Calculated properties

Crystal & Case & Method & Remark & BE(Pt 4f7/2) relative to the Fermi edge with single-line experimental calibration [eV] & Pt 4f7/2 CLS relative to the substrate component [eV] & Initial-state Pt 4f7/2 chemical shift referenced to the substrate signal [eV] & Final-state (screening) contribution to the Pt 4f7/2 binding energy shift from the substrate line [eV] \\
\hline
bare Pt(111) & surface Pt atom (bonded to 9 Pt, and to Cl and Ti of the adsorbate; 0.1 Å above the adsorbate-free surface's top heavy atom; one of 2 alike) beside the adsorbed product of the step TiCl4 → TiCl3* + Cl*, coverage 0.94 per nm² & r2SCAN ΔSCF on r2SCAN+rVV10 geometries & its lab check passed, but had no case like this; the program warned about the relaxation's electronic state; the product may have lower forms & 70.86 & -0.20 & -0.30 & 0.10 \\